compound, symmetry, system, measured, functional, result
tetragonal Sc2PdSi2, P4/mbm, -, -, WC, density of states within about 0.2 eV of the Fermi level 0.570 states/eV per atom
CaAlF6, Fm-3m, -0.75% uniaxial strain along [111], -, DFT (LDA), "density of states within about 0.2 eV of the Fermi level 1.272 states/eV per atom; energy relative to the unstrained cell 0.075 meV/atom; uniaxial stress, positive in tension -0.100 GPa"
Heusler MnCo2Si, Fm-3m, (110) plane strained biaxially by +1.5%, "unstrained MnCo2Si (Heusler, Fm-3m): ordered moment 3.57 μB (for Mn)", WC, density of states within about 0.2 eV of the Fermi level 0.316 states/eV per atom; mean Fermi velocity 4.959 10⁵ m/s; spin polarisation near the Fermi level 99.42 %; largest spin moment on one atom 2.900 μB
Ti3HfC2N2, Cmmm, -, -, DFT-PBEsol, density of states within about 0.2 eV of the Fermi level 0.317 states/eV per atom; shear modulus (Hill average) 205.2 GPa; Young's modulus (Hill average) 492.9 GPa; Poisson's ratio (Hill average) 0.201; longitudinal speed of sound in a polycrystal 8.483 km/s; transverse speed of sound in a polycrystal 5.189 km/s